First-principles data

Compound & Space group & Functional & Remark & Result \\
\hline
BaY2Mg2C3 & P4mm & r2SCAN & the magnetic order is undecided & largest site-resolved magnetic moment 0.08 μB; μ0M 0.01 T; magnitude of the spin polarisation P at the Fermi energy 5 % \\
BiZn2Mn2GaTe4 & Imm2 & r2SCAN+rVV10 & - & largest site-resolved magnetic moment 4.33 μB; μ0M 0.00 T; energy gain of the FM state over the most stable alternative spin configuration -65 meV per magnetic atom \\